Calculated properties

hexagonal Zr₃Rh₂PdAl₃ (#189)
functional: r2SCAN
unit-cell edge length a: 7.211 Å
c-axis length: 3.459 Å
theoretical density: 7.109 g cm⁻³
nearest-neighbor distance averaged over all atoms: 2.663 Å
mean separation ⟨d⟩ between aluminum and its 4 closest neighbors: 2.629 Å

1T-ZrTe2 (P-3m1)
functional: rVV10
unit-cell edge length a: 4.012 Å
c-axis length: 6.745 Å
lab value: a = 3.95, c = 6.63 Å (octahedral coordination)